Computed values

When the reaction HfHCpN* → HfH(Cp)* + N* on Hf/N-terminated HfN(100) is calculated with RPBE//rev-vdW-DF2, the activation energy from the adsorbed reactant is 2.58 eV.
When the reaction Sc(acac)3* → Sc(CH3C(O)CHC(CH2)O)(acac)2* + H* on Al/Sc-terminated Al3Sc(111) precovered with 6.9 H per nm² (2.03 nm² cell, acac: acetylacetonate) is calculated with optB88-vdW//rev-vdW-DF2 (remark: the same calculation in rev-vdW-DF2 missed its lab check on clean surfaces' barriers; the search may have missed a lower arrangement of the layer), the activation energy from the adsorbed reactant is 0.98 eV and the transition-state energy relative to that on the clean surface, both referenced to the gas phase is 0.89 eV.
When the reaction Al(C2H5)(CH3)* → Al(CH3)* + C2H5* on Al-terminated D023-ZrAl3(110) is calculated with RPBE//rev-vdW-DF2, the activation energy from the adsorbed reactant is 0.03 eV.
When the decomposition of surface-bound CH3CH(CH3)OH to surface-bound CH3C(CH3)OH and H on Ru(0001) with 11.8 coadsorbed F atoms per nm² (1.02 nm² cell) is calculated with optB88-vdW//rev-vdW-DF2 (remark: the same calculation in rev-vdW-DF2 missed its lab check on clean surfaces' barriers; the barrier may be too high, as the path starts above the reactants' lowest state; the barrier may be too low, as DFT didn't follow the whole path), the activation energy from the adsorbed reactant is 1.40 eV.
We ran optB88-vdW//rev-vdW-DF2 on the CF2C(O)CHC(CF3)O* → CF2C(O)CC(CF3)O* + H* step on a η2-CuAl(001) slab with Al/Cu termination, Miller indices referred to axes b < c < a (remark: the same calculation in rev-vdW-DF2 missed its lab check) and found that its activation energy from the adsorbed reactant is 1.78 eV.
When the reaction iPr-amd* → CH3CH(CH3)NC(CH3)NC(CH3)CH3* + H* on Al/Cu-terminated θ-CuAl2(101) (iPr-amd: N,N'-diisopropylacetamidinate) is calculated with RPBE//rev-vdW-DF2 (remark: the barrier may be too low, as DFT didn't follow the whole path), the activation energy from the adsorbed reactant is 1.51 eV.
When the reaction Ir(cod)(Cp)* → Ir(Cp)* + cod* on Ir(211) precovered with 7.7 O per nm² (1.82 nm² cell, cod: 1,5-cyclooctadiene) is calculated with rev-vdW-DF2 (remark: this method missed its lab check on clean surfaces' barriers), the activation energy from the adsorbed reactant is 1.73 eV.
We ran r2SCAN+rVV10//rev-vdW-DF2 on SiFCH3(a) → SiCH3(a) + F(a) on Ti5Si3(0001)-Si/Ti (remark: the same calculation in rev-vdW-DF2 missed its lab check; run without spin, with rev-vdW-DF2's change with spin added; the program warned about an electronic state; the barrier may be too low, as DFT didn't follow the whole path) and found that its activation energy from the adsorbed reactant is 0.18 eV.
We ran rev-vdW-DF2 on the reaction Hf(CH3)(Cp)* → Hf(CH3)* + (Cp)* on Si-terminated HfSi(210) (axes b < c < a) (remark: this method missed its lab check; the saddle has no imaginary mode on a rigid slab; the barrier may be too low, as DFT didn't follow the whole path; a much lower path may exist; DFT didn't follow the whole path) and found that its activation energy from the adsorbed reactant is 2.23 eV.
When the elementary step CH3C(CH2)(CH3)NH2* + * → CH3C(CH2)2NH2* + H* on Pt(111) is calculated with rev-vdW-DF2 (remark: this method missed its lab check), the activation energy from the adsorbed reactant is 0.68 eV.
We ran optB88-vdW//rev-vdW-DF2 on the reaction CH3NCCH* → CH3N* + CHC* on Sc/Si-terminated ScSi(010) (axes c < a < b) (remark: the same calculation in rev-vdW-DF2 missed its lab check) and found that its activation energy from the adsorbed reactant is 1.34 eV.
When the Mo(C6H6)2* → Mo(C6H6)* + C6H6* step on Si-terminated tetragonal-phase MoSi2(112) at an Mo pre-coverage of 19.4 nm⁻² (1.65 nm² cell) is calculated with RPBE//rev-vdW-DF2 (remark: the surface itself rearranges; an adsorbed state may be short-lived; the barrier may be far too high, as the path may not begin at the reactant's lowest pose; only an estimate, as no saddle converged), the activation energy from the adsorbed reactant is 1.84 eV.
We ran optB88-vdW//rev-vdW-DF2 on AlCl3(ad) → AlCl2(ad) + Cl(ad) on Al/Co-terminated CoAl(110) precovered with CO at 6.6 × 10¹⁴ cm⁻² (0.91 nm² cell) (remark: the same calculation in rev-vdW-DF2 missed its lab check on clean surfaces' barriers; the layer rearranges into a higher form than its reference, and a lower one may exist; the saddle has no imaginary mode on a rigid slab) and found that its activation energy from the adsorbed reactant is 1.15 eV.
We ran RPBE//rev-vdW-DF2 on the elementary step Al(CH3)3* + * → Al(CH3)2* + CH3* on Al-terminated Ni2Al3(10-11) (remark: the saddle has no imaginary mode on a rigid slab; the top lies below the separated reactants or products) and found that its activation energy from the adsorbed reactant is -0.01 eV and its transition-state energy relative to the gas-phase reactant is -0.39 eV.
We ran RPBE//rev-vdW-DF2 on the reaction Co(iPr-amd)2* → Co(CH3CH(CH3)NC(CH3)NC(CH3)CH3)(iPr-amd)* + H* on Co/Si-terminated CoSi(100) precovered with 1.9 N(CH3)2 per nm² (1.56 nm² cell, iPr-amd: N,N'-diisopropylacetamidinate) (remark: close to its periodic image, so may depend on the cell's size; the barrier may be far too high, as the path may not begin at the reactant's lowest pose; may be bound too weakly, as this method favours another spin; the reactant is unbound in this method, so this means little) and found that its activation energy from the adsorbed reactant is 2.53 eV.
We ran optB88-vdW//rev-vdW-DF2 on the reaction Si3H8* → SiH3SiH2* + SiH3* on Ni/Si-terminated NiSi(111) precovered with 1.9 dmap per nm² (1.54 nm² cell, dmap: 1-dimethylamino-2-propoxide) (remark: the same calculation in rev-vdW-DF2 missed its lab check on clean surfaces' barriers; an adsorbed state may be short-lived; it may split as it lands; the layer has a lower arrangement that the search missed; getting through the layer probably has a higher barrier; only an estimate, as no saddle converged) and found that its activation energy from the adsorbed reactant is 0.90 eV.
We ran r2SCAN+rVV10//rev-vdW-DF2 on the reaction MoCp(CO)2(NO)* → MoCp(CO)2* + NO* on Mo(110) precovered with 11.4 O per nm² (1.75 nm² cell) (remark: the same calculation in rev-vdW-DF2 missed its lab check on clean surfaces' barriers; the layer rearranges into a higher form than its reference, and a lower one may exist; the layer has a lower arrangement that the search missed) and found that its activation energy from the adsorbed reactant is 0.89 eV.
We ran RPBE//rev-vdW-DF2 on the splitting of surface-bound SiCl4 into adsorbed SiCl3 and one chlorine adatom on the silicon-terminated (110) face of Mo3Si precovered with 16.3 oxygen atoms per square nanometer (1.35 nm² cell) (remark: the surface itself rearranges; the layer rearranges into a lower form than its reference; the barrier may be too high, as the path starts above the reactants' lowest state; counts from the reactant's rearranged layer; the top may be too high, as its layer is in a higher form than the reactant's; the search may have missed a lower arrangement of the layer; may include a further rebuilding of the surface; the barrier may be too low, as DFT didn't follow the whole path; a lower path may have been missed; the reactant is unbound in this method, so this means little) and found that its activation energy from the adsorbed reactant is 1.84 eV.
When the reaction Cu(vtms)* → Cu* + vtms* on Cu(111) (vtms: vinyltrimethylsilane, SiC5H12) is calculated with RPBE//rev-vdW-DF2 (remark: DFT didn't follow the whole path; the top lies below the separated reactants or products), the activation energy from the adsorbed reactant is 0.84 eV.
We ran RPBE//rev-vdW-DF2 on CH3NCH2(a) → CH3NCH(a) + H(a) on RuAl(110)-Al/Ru and found that its activation energy from the adsorbed reactant is 0.02 eV and its transition-state energy relative to the gas-phase reactant is -0.83 eV.
When HI* → H* + I* on CH2CHCH2-precovered Rh(111) (3.0 CH2CHCH2/nm²) (1.01 nm² cell) is calculated with rev-vdW-DF2 (remark: this method missed its lab check on clean surfaces' barriers; an adsorbed state may be short-lived; the saddle is mainly another motion than the bond's breaking), the activation energy from the adsorbed reactant is 0.12 eV.
When the reaction NiCp(NO)* → Ni(Cp)* + NO* on Ni-terminated δ-Ni2Si(100) (axes b < a < c) precovered with 13.4 Si per nm² (1.05 nm² cell) is calculated with optB88-vdW//rev-vdW-DF2 (remark: the same calculation in rev-vdW-DF2 missed its lab check on clean surfaces' barriers; an adsorbed state may be short-lived), the activation energy from the adsorbed reactant is 0.66 eV.
When the reaction CoCp(CO)2* → CoCp(CO)* + CO* on Si-terminated CoSi2(111) precovered with 6.1 I per nm² (1.49 nm² cell) is calculated with optB88-vdW//rev-vdW-DF2 (remark: the same calculation in rev-vdW-DF2 missed its lab check on clean surfaces' barriers; the layer rearranges into a higher form than its reference, and a lower one may exist; the search may have missed a lower arrangement of the layer), the activation energy from the adsorbed reactant is 1.75 eV and the transition-state energy relative to the gas-phase reactant is 1.08 eV.
We ran optB88-vdW//rev-vdW-DF2 on SiBr3I_ads → SiBr2I_ads + Br_ads on silicon-terminated Mo5Si3(110) (remark: the same calculation in rev-vdW-DF2 missed its lab check; DFT didn't follow the whole path) and found that its activation energy from the adsorbed reactant is 0.08 eV and its transition-state energy relative to the gas-phase reactant is -0.77 eV.